hexagonal AuAg5 in P-62m; GGA-PBEsol; calculated band gap 0.00 eV
HfZrSn in Pnma; r2SCAN+SOC; calculated band gap 0.00 eV
MoGaO3 in C2/c, (110) surface, 13.4 Å film; HISS (remark: not the ground state); calculated band gap 2.78 eV
tetragonal BaMg2Sn2(100) in P4/nmm, 9.7 Å film; r2SCAN meta-GGA; calculated band gap 0.00 eV